compound  system  functional  remark  result
amorphous-phase TiSi2O6  one Ar atom, site of lowest insertion energy in one supercell, nearest atom of the unperturbed glass 3.07 Å from its center, tightest contact Ar–O 3.14 Å  PBE0-D3(BJ) on r2SCAN+rVV10 geometries  not checked against measurements; a learned potential made the glass  gas insertion energy E_ins (w.r.t. the free gas, negative for binding) -0.23 eV
the gas-phase ligand exchange CoCl2 + Zn(C2H5)2 → Co(C2H5)Cl + Zn(C2H5)Cl  -  PBE0-D3(BJ)//ωB97X-D3(BJ)  not checked against measurements  enthalpy change of the reaction at 298 K -2.7 kJ mol⁻¹